Computed values

Calculations on ZnC4H4SeS3 [P1] with DFT (PBEsol) (remark: doubtful) yield a c of 7.537 Å.
With HSE06 hybrid DFT, we obtain for Fr2Cs3RbH6 [Cm] a computed band gap Eg of 3.13 eV.
Calculations on PtPdBa2H8 [C2/m] with DFT (PBEsol) yield an average high-frequency dielectric constant of 5.287 and an orientationally averaged refractive index in the long-wavelength limit of 2.299.
With HSE06 hybrid DFT, we obtain for Na3TaS2Se2 [Fmm2] a mean atomic volume of 25.0 Å³/atom.
Calculations on Ti2LiIO6 [R3] with r2SCAN meta-GGA yield a computed direct band gap of 0.637 eV.
With r2SCAN meta-GGA, we obtain for NiLa2Te [R-3m] (using the La2PtTe cell parameters) a DOS near EF (about ±0.2 eV) of 0.609 states/eV per atom and a Fermi-surface average of vF of 2.630 10⁵ m/s.
Calculations on YCuP [P-62m] with PET-OMat-S (machine-learned potential) yield an E_f of -0.85 eV per atom.
With Stillinger-Weber (force field), we obtain for Zn4CdS5 [R3m] (using the CdZn4Se5 cell parameters) (remark: without LO-TO splitting) an ω_max(Γ) of 405 cm⁻¹.
With r2SCAN meta-GGA, we obtain for AlB3P2As2 [P3m1] (-2% biaxial strain in the (0001) plane) (remark: without LO-TO splitting) an ω_max(Γ) of 747 cm⁻¹.
Calculations on TiIn2CaO6 [R3] (pressure: 3 GPa) with r2SCAN meta-GGA yield an εs of 16.1.
With r2SCAN meta-GGA, we obtain for PtRh2ScB [P4/mmm] a lowest zone-center optical phonon frequency (negative if imaginary) of 84.62 cm⁻¹.
With GAM, we obtain for Cr6O [P-31m] a lowest zone-center optical phonon frequency (negative if imaginary) of 124.2 cm⁻¹.